Calculated properties

We ran SevenNet-0 (machine-learned potential) on Ge4SnSTe2Se2 (C2/m) and found that its lowest Γ-point phonon frequency excluding acoustic modes (imaginary reported as negative) is -101.5 cm-1. We ran HSE06 on GaInAl2N4 (No. 12) and found that its lattice parameter along the a axis is 9.988 angstrom, its b-axis length is 2.992 angstrom, its lattice constant c is 5.222 angstrom, its calculated density is 6.362 g/cm3, its nearest-neighbor distance averaged over all atoms is 2.052 angstrom and its conventional-cell β is 99.92 deg. We ran HSE06 on Sr2Ca2Sb2S (I4/mmm) (on the lattice of Sr2Ca2Sb2Se) and found that its calculated E$_{gap}$ is 1.35 eV. We ran PBEsol on Li2I3BrF2 (I4mm) and found that its cell volume per atom is 26.0 A^3/atom. When Ba2GaSb2 (Cmc21) is calculated with r2SCAN, the calculated density is 5.047 g/cm3, the nearest-neighbor distance averaged over all atoms is 3.065 angstrom, the lattice parameter along the a axis is 4.807 angstrom, the b-axis length is 17.48 angstrom, the lattice constant c is 9.209 angstrom and the avg. 1NN shell distance (Sb site) is 3.312 angstrom. We ran MACE-MPA-0 (machine-learned potential) on CdZn$_{2}$Se$_{3}$ (P3m1) and found that its cell volume per atom is 25.8 A^3/atom. When SnBi$_{2}$PbO$_{6}$ (R3) is calculated with evGW0@r²SCAN, the calculated lowest direct band-gap energy E$_{dir}$ is 3.055 eV. Experimentally, ScB12 (UB12 type, Fm-3m) at ambient pressure has a = 7.422 Å (X-ray powder diffraction). Experimentally, ScB12 (cubic, Fm-3m) at ambient pressure has a density of 2.836 g/cm³ (X-ray density). When cubic scandium dodecaboride (P = 6 GPa) is calculated with r2SCAN, the lattice parameter along the a axis is 7.340 angstrom, the calculated density is 2.934 g/cm3, the nearest-neighbor distance averaged over all atoms is 1.755 angstrom, the distance from scandium to the closest atom in its first coordination shell is 2.727 angstrom, the longest Sc bond length in the first coordination shell is 2.727 angstrom and the volumetric strain is -2.527 %. When La$_{2}$FeSn (Pnma) is calculated with HSE06, the calculated E$_{gap}$ is 0.00 eV. When TiRu$_{7}$ (Fm$\bar{3}$m) is calculated with PET-OMat-S (machine-learned potential), the E$_{form}$ is -0.05 eV/atom. When spinel magnesium orthogermanate (P = 10 GPa) is calculated with PBEsol, the direction-averaged hole mass m$_{h}$ (harmonic mean) is 0.903 mₑ. We ran PBEsol on Ga4SiC4 (P63mc) (+1.5% biaxial strain in the (0001) plane, other dimensions held) and found that its direction-averaged hole mass m$_{h}$ (harmonic mean) is 0.467 mₑ and its half-trace of the in-plane stress tensor (compression negative) is 6.508 GPa. We ran OFR2 on Ni3Pd2CuSn2 (Pm) (remark: doubtful: it includes the strain energy of another functional's geometry) and found that its E$_{form}$ is -0.21 eV/atom. We ran r2SCAN on Ti2TaC (P63/mmc) (at 5 GPa) and found that its volumetric strain is -2.684 %. We ran r2SCAN on In$_{3}$Ga$_{2}$AsSb$_{4}$ (R3m) (under biaxial strain of -0.5% in the (0001) plane) and found that its strain perpendicular to the (0001) plane is 0.267 %. We ran MACE-MPA-0 (machine-learned potential) on RhCo3Ni2Pt6 (I4/mmm) and found that its shear modulus (VRH average) is 101.3 GPa, its VRH Young's modulus is 265.9 GPa, its elastic tensor component C$_{11}$ is 344.9 GPa, its elastic tensor component C$_{12}$ is 197.6 GPa, its elastic tensor component C$_{13}$ is 189.6 GPa and its elastic tensor component C$_{33}$ is 298.7 GPa. When Fe$_{2}$CoMn$_{3}$ (P2/m) (P = 12 GPa) is calculated with PBEsol, the calculated E$_{gap}$ is 0.00 eV. When Li2MnSnSe4 (I-4) is calculated with HSE12s, the magnetization M is 0.00 μB per atom. We ran r²SCAN+rVV10 on NiPtBi$_{3}$ (P2$_{1}$/m) ([001] axis strained uniaxially by +1.5%) and found that its average DOS within approximately ±0.2 eV of the Fermi level is 0.463 states/eV per atom. When Li6UO6 (R-3m) (+1% uniaxial strain along [1-100]) is calculated with r2SCAN, the strain energy is 0.371 meV/atom and the uniaxial stress σ (positive in tension) is 1.056 GPa. When CsKSe (P4/nmm) is calculated with SevenNet-0 (machine-learned potential), the elastic tensor component C$_{44}$ is 5.13 GPa, the Voigt-Reuss-Hill Poisson ratio ν$_{VRH}$ is 0.320, the longitudinal sound speed in the polycrystalline material is 2.506 km s⁻¹, the aggregate shear-wave velocity V$_{S}$ is 1.291 km s⁻¹ and the θ$_{D}$^el is 124.7 K. As measured, unstrained MnAlGe (Cu2Sb type, P4/nmm) has a saturation moment per atom of 0.567 μB (spontaneous moment). We ran optB88-vdW on C38-type manganese aluminum germanide (+1% strain along the [100] axis, no transverse cell relaxation) and found that its magnetization M is 0.58 μB per atom. When HfV2N2 (Immm) (on the lattice of HfTi2N2) is calculated with HSE06, the calculated E$_{gap}$ is 0.00 eV. When GaGeBi$_{2}$ (Fm$\bar{3}$m) is calculated with HSE12s+SOC (remark: doubtful), the average DOS within approximately ±0.2 eV of the Fermi level is 0.478 states/eV per atom and the Fermi velocity averaged over the Fermi surface is 9.494 10⁵ m/s.